First-principles data

* TiVC2 in P4/mmm: AM05 average DOS within approximately ±0.2 eV of the Fermi level 0.431 states/eV per atom, average Fermi velocity 4.259 10⁵ m/s
* Ti₃IrSi₄ in Pm, -2.25% uniaxial strain parallel to [100]: r²SCAN lattice constant a 4.801 Å, b lattice parameter 3.776 Å, lattice parameter c 6.279 Å, D_calc 6.540 g cm⁻³, mean nearest-neighbour distance 2.453 Å, minimum first-shell coordination distance d_min of Si 2.402 Å
* BaAlSi in P6̄m2: r²SCAN volume per atom 27.8 Å^3/atom
* ordered W₀.₅Mo₀.₅Si₂ in C2/m, +1.5% equibiaxial strain in (001): LDA average DOS within approximately ±0.2 eV of the Fermi level 0.109 states/eV per atom
* SiC in R-3m: GGA-PBEsol lattice constant a 3.080 Å, lattice parameter c 15.96 Å, D_calc 3.047 g cm⁻³, mean nearest-neighbour distance 1.751 Å; vs experimental value: SiC (α (6H), P63mc): density 3.2 g/cm³
* ordered TiS₀.₅Se₀.₇₅Te₀.₇₅ in P3m1, at the lattice parameters of Mo₄S₂Se₃Te₃: PBE+D3(BJ) theoretical energy gap 0.00 eV
* alpha-GeS in Pnma, at 2 GPa: GGA-PBEsol (remark: doubtful) ΔH relative to the NaCl-type structure -17.38 meV atom⁻¹
* PdCdSi in Fmmm: r²SCAN average DOS within approximately ±0.2 eV of the Fermi level 0.306 states/eV per atom
* HfSiN₂ in P4/mmm: GGA-PBE bulk modulus B0 199 GPa
* ScGaAl2N4 in P2/m: GGA-PBEsol mean bond length between the Ga site and its 6 nearest neighbours 2.139 Å
* indium orthophosphate in P3₁21: GGA-PBEsol (remark: without LO-TO splitting) highest Γ-point phonon frequency 1105 cm⁻¹
* NaBaZrBiO6 in P42/mmc: GGA-PBE (remark: doubtful) hole effective mass (harmonic mean over directions) 2.053 mₑ
* SrAl₄ in I4/mmm: r²SCAN+D4 average DOS within approximately ±0.2 eV of the Fermi level 0.234 states/eV per atom
* lead monoselenide in Cmcm: rev-vdW-DF2 formation energy from the elements -0.53 eV per atom; vs experimental value: PbSe (Fm-3m): formation enthalpy -102.9 kJ/mol, or -0.5332 eV/atom (298 K)
* WReS2Se2 in P-6m2: r²SCAN+D3(BJ) formation energy from the elements -0.50 eV per atom
* NaTl-type LiCd in Fd3̄m: LDA volume per atom 16.7 Å^3/atom